According to HISS, Pb3HgSSe3 [Cm] has a m_e* of 0.21 m0.
According to DFT (PBEsol), Ag2ZnF4 [No. 139] has a m_e* of 0.38 m0.
According to SCAN, K2SI3Br3 [No. 42] has a m_e* of 0.25 m0.
According to DFT (r2SCAN), PbBeZn2Te4 [No. 156] has a m_e* of 0.77 m0.